cyclo[CH(O)CHCHCH2CHCH](ads) + O(ads) → cyclo[CH(O)CHCHCHCHCH](ads) + OH(ads) on Rh(100) by harmonic transition-state theory on r²SCAN+rVV10//rev-vdW-DF2 (remark: the same calculation in rev-vdW-DF2 missed its lab check on barriers) → log10 of the forward rate coefficient in s⁻¹ per surface site at 200 °C, for unit coverages of the reactants 2.2, log10 of the forward rate coefficient in s⁻¹ per surface site at 300 °C, for unit coverages of the reactants 4.1, log10 of the forward rate coefficient in s⁻¹ per surface site at 400 °C, for unit coverages of the reactants 5.4
Ir(100) surface reaction between an adsorbed hfac ligand and CH3OH* that produces H(hfac)* and CH3O*, Hhfac: hexafluoroacetylacetone (enol), hfac: hexafluoroacetylacetonate by harmonic transition-state theory on r²SCAN+rVV10//rev-vdW-DF2 (remark: the same calculation in rev-vdW-DF2 missed its lab check on barriers) → log10 of the forward rate coefficient in s⁻¹ per surface site at 200 °C, for unit coverages of the reactants 8.7, log10 of the forward rate coefficient in s⁻¹ per surface site at 300 °C, for unit coverages of the reactants 9.1, log10 of the forward rate coefficient in s⁻¹ per surface site at 400 °C, for unit coverages of the reactants 9.5, log10 of the reverse rate coefficient in s⁻¹ per surface site at 300 °C, for unit coverages of the reacting species 6.8
the reaction Ru(EtCp)2* + H* → Ru(EtCp)* + EtCpH* on Ru(10-11), EtCpH: 1-ethylcyclopentadiene by harmonic transition-state theory on RPBE//rev-vdW-DF2 (remark: the path may rise further; only an estimate, as no saddle converged) → log10 of the forward rate coefficient in s⁻¹ per surface site at 200 °C, for unit coverages of the reactants -6.4, log10 of the forward rate coefficient in s⁻¹ per surface site at 300 °C, for unit coverages of the reactants -3.0, log10 of the forward rate coefficient in s⁻¹ per surface site at 400 °C, for unit coverages of the reactants -0.6, log10 of the reverse rate coefficient in s⁻¹ per surface site at 300 °C, for unit coverages of the reacting species -16.7
the reaction cyclo[C(CH2CH3)(SiI2)CHCHCHCH]* → cyclo[C(CH2CH3)(SiI)CHCHCHCH]* + I* on Ni/Si-terminated NiSi(010) (axes b < a < c) by harmonic transition-state theory on r²SCAN+rVV10//rev-vdW-DF2 (remark: the same calculation in rev-vdW-DF2 missed its lab check on barriers) → decadic logarithm of the forward rate coefficient in s⁻¹ at 200 °C 9.2, decadic logarithm of the forward rate coefficient in s⁻¹ at 300 °C 9.7, decadic logarithm of the forward rate coefficient in s⁻¹ at 400 °C 10.2, log10 of the reverse rate coefficient in s⁻¹ per surface site at 300 °C, for unit coverages of the reacting species 5.5